Calculated properties

- LaRh$_2$In (P6$_3$/mmc, #194): r2SCAN meta-GGA electrons per atom (filled shells, In 5s) 1.2, band centre from the Fermi level (filled shells, In 5s) -6.02 eV, electrons per atom (filled shells, In 5p) 1.9, band centre from the Fermi level (filled shells, In 5p) -2.81 eV
- LaRuIrGa$_2$ (I-4m2, #119): r2SCAN meta-GGA electrons per atom (filled shells, La 5d) 1.9, band centre from the Fermi level (filled shells, La 5d) -2.90 eV, electrons per atom (filled shells, La 4f) 0.2, band centre from the Fermi level (filled shells, La 4f) -1.81 eV, electrons per atom (filled shells, Ru 4d) 7.5, band centre from the Fermi level (filled shells, Ru 4d) -1.86 eV
- CoCr$_2$Se$_4$ (C2/m, #12): r2SCAN meta-GGA electrons per atom (filled shells, Co 3d) 7.5, band centre from the valence band top (filled shells, Co 3d) -2.90 eV, electrons per atom (filled shells, Cr 3d) 4.8, band centre from the valence band top (filled shells, Cr 3d) -2.40 eV, electrons per atom (filled shells, Se 4p) 4.6, band centre from the valence band top (filled shells, Se 4p) -3.33 eV
- V$_2$RhPtH (P4/mmm, #123): r2SCAN meta-GGA electrons per atom (filled shells, V 3d) 3.9, band centre from the Fermi level (filled shells, V 3d) -1.99 eV, electrons per atom (filled shells, Rh 4d) 8.3, band centre from the Fermi level (filled shells, Rh 4d) -3.29 eV, electrons per atom (filled shells, Pt 5d) 8.8, band centre from the Fermi level (filled shells, Pt 5d) -4.20 eV
- Ag$_2$AlTi$_2$S$_6$ (C2/m, #12): r2SCAN meta-GGA electrons per atom (filled shells, Ag 4d) 9.8, band centre from the valence band top (filled shells, Ag 4d) -3.84 eV, electrons per atom (filled shells, Al 3p) 1.7, electrons per atom (filled shells, Ti 3d) 2.6, band centre from the valence band top (filled shells, Ti 3d) -3.02 eV, electrons per atom (filled shells, S 3p) 4.7
- ZrTaNb14 (Cmmm): r2SCAN meta-GGA electrons per atom (filled shells, Zr 4d) 3.1, band centre from the Fermi level (filled shells, Zr 4d) -1.60 eV, electrons per atom (filled shells, Ta 5d) 3.9, band centre from the Fermi level (filled shells, Ta 5d) -1.60 eV, electrons per atom (filled shells, Nb 4d) 4.2, band centre from the Fermi level (filled shells, Nb 4d) -1.63 eV
- Cs$_3$Li$_2$F$_6$ (I4/mmm, #139): r2SCAN meta-GGA electrons per atom (filled shells, Cs 5p) 5.9, band centre from the Fermi level (filled shells, Cs 5p) -4.80 eV, electrons per atom (filled shells, F 2p) 5.7, band centre from the Fermi level (filled shells, F 2p) -1.02 eV
- AgPdSbS3 (P212121): r2SCAN meta-GGA electrons per atom (filled shells, Ag 4d) 9.8, band centre from the valence band top (filled shells, Ag 4d) -3.31 eV, electrons per atom (filled shells, Pd 4d) 8.9, band centre from the valence band top (filled shells, Pd 4d) -2.67 eV, electrons per atom (filled shells, Sb 5s) 1.8, band centre from the valence band top (filled shells, Sb 5s) -8.54 eV
- Hf10NbAlSb4 (I422): r2SCAN meta-GGA electrons per atom (filled shells, Hf 5d) 3.1, band centre from the Fermi level (filled shells, Hf 5d) -1.86 eV, electrons per atom (filled shells, Nb 4d) 4.4, band centre from the Fermi level (filled shells, Nb 4d) -1.76 eV, electrons per atom (filled shells, Al 3p) 2.4, band centre from the Fermi level (filled shells, Al 3p) -2.40 eV
- Mn$_3$Cr$_2$Si$_3$O$_{12}$ garnet: r2SCAN+U electrons per atom (filled shells, O 2p) 5.2, band centre from the valence band top (filled shells, O 2p) -4.18 eV
- ZrNi2Ge2 (P4/nmm): r2SCAN meta-GGA electrons per atom (filled shells, Ge 4p) 3.1, band centre from the Fermi level (filled shells, Ge 4p) -4.13 eV
- PrNdCu$_2$O$_2$S$_2$ (P4mm, #99): r2SCAN meta-GGA electrons per atom (filled shells, Pr 5d) 1.4, band centre from the valence band top (filled shells, Pr 5d) -3.93 eV, electrons per atom (filled shells, Nd 5d) 1.4, band centre from the valence band top (filled shells, Nd 5d) -3.94 eV, electrons per atom (filled shells, Cu 3d) 9.8, band centre from the valence band top (filled shells, Cu 3d) -2.05 eV
- KCdAu$_3$(CN)$_6$ (P312, #149): r2SCAN meta-GGA electrons per atom (filled shells, C 2p) 2.5, band centre from the valence band top (filled shells, C 2p) -3.99 eV, electrons per atom (filled shells, N 2p) 3.7, band centre from the valence band top (filled shells, N 2p) -3.61 eV
- CsMnTiBr$_6$ (C2, #5): r2SCAN+U+rVV10 electrons per atom (filled shells, Br 4p) 5.5, band centre from the valence band top (filled shells, Br 4p) -2.44 eV
- C$_7$H$_9$N$_3$O$_2$ (P-1, #2): r2SCAN+rVV10 electrons per atom (filled shells, C 2p) 2.7, band centre from the valence band top (filled shells, C 2p) -5.14 eV, electrons per atom (filled shells, H 1s) 0.6, band centre from the valence band top (filled shells, H 1s) -6.33 eV, electrons per atom (filled shells, O 2p) 4.9, band centre from the valence band top (filled shells, O 2p) -3.47 eV
- Bi$_8$Se$_9$ (R-3m, #166): r2SCAN+rVV10 electrons per atom (filled shells, Bi 6s) 1.9, band centre from the Fermi level (filled shells, Bi 6s) -11.10 eV, electrons per atom (filled shells, Bi 6p) 2.5, electrons per atom (filled shells, Se 4p) 4.5, band centre from the Fermi level (filled shells, Se 4p) -3.29 eV
- C$_{21}$H$_{30}$AuF$_6$Sb (R3, #146): r2SCAN+rVV10 electrons per atom (filled shells, Sb 5p) 0.8, band centre from the valence band top (filled shells, Sb 5p) -6.18 eV, electrons per atom (filled shells, H 1s) 0.7, band centre from the valence band top (filled shells, H 1s) -4.58 eV, electrons per atom (filled shells, F 2p) 5.6, band centre from the valence band top (filled shells, F 2p) -4.09 eV
- BaLuAgTe$_3$ (Cmcm, #63): r2SCAN+rVV10 electrons per atom (filled shells, Ag 4d) 9.9, band centre from the valence band top (filled shells, Ag 4d) -4.50 eV, electrons per atom (filled shells, Ba 5p) 6.0, band centre from the valence band top (filled shells, Ba 5p) -13.67 eV, electrons per atom (filled shells, Lu 5d) 2.0, electrons per atom (filled shells, Lu 4f) 14
- LiPmPtSn (F-43m, #216): r2SCAN meta-GGA electrons per atom (filled shells, Pm 5d) 2.5, band centre from the valence band top (filled shells, Pm 5d) -2.26 eV, electrons per atom (filled shells, Pt 5d) 9.0, band centre from the valence band top (filled shells, Pt 5d) -3.19 eV, electrons per atom (filled shells, Sn 5s) 1.4, band centre from the valence band top (filled shells, Sn 5s) -7.64 eV
- CrB-type ZrPd: r2SCAN meta-GGA electrons per atom (filled shells, Zr 4d) 2.9, band centre from the Fermi level (filled shells, Zr 4d) -2.35 eV, electrons per atom (filled shells, Pd 4d) 9.1, band centre from the Fermi level (filled shells, Pd 4d) -4.07 eV
- Ba$_3$LuRuIrO$_9$ (P6$_3$mc, #186): r2SCAN meta-GGA electrons per atom (filled shells, Ba 5p) 5.9, band centre from the valence band top (filled shells, Ba 5p) -12.12 eV, electrons per atom (filled shells, Lu 5d) 1.4, band centre from the valence band top (filled shells, Lu 5d) -3.85 eV, electrons per atom (filled shells, Lu 4f) 14, band centre from the valence band top (filled shells, Lu 4f) -2.90 eV
- La2ZnRhO6 (R-3): r2SCAN meta-GGA electrons per atom (filled shells, Rh 4d) 6.9, band centre from the Fermi level (filled shells, Rh 4d) -3.34 eV, electrons per atom (filled shells, O 2p) 4.9, band centre from the Fermi level (filled shells, O 2p) -3.28 eV
- C13H9BrN4 (Cc): r2SCAN+rVV10 electrons per atom (filled shells, Br 4p) 5.0, band centre from the valence band top (filled shells, Br 4p) -2.45 eV
- C9H9N3O4 (P-1): r2SCAN+rVV10 electrons per atom (filled shells, N 2p) 3.2, band centre from the valence band top (filled shells, N 2p) -3.22 eV